Simulation summary

Crystal  System  Theory  Remark  ΔE<sub>B</sub>(In 1s, initial state) with respect to the pristine-film In average [eV]  Initial-state ΔBE(In 1s) vs. the same atom without the defect [eV]
amorphous indium gallium zinc oxide with an atomic ratio of In:Ga:Zn = 4:1:1  In atom (bonded to 6 O and 1 H; to 7 O without the defect; 2.45 Å from the defect) at interstitial H (charge -1; as H on metal; nearest metals In at 1.9 Å, In at 2.2 Å, In at 2.5 Å, In at 2.6 Å and Zn at 3.2 Å)  DFT (r2SCAN)  not checked against measurements; a learned potential made the glass; usually not the lowest form at this charge; includes a lasting rearrangement of the glass; without the cell's charged background, about 0.2 eV higher per unit of positive charge; with the core hole its sign may differ  0.10  -0.01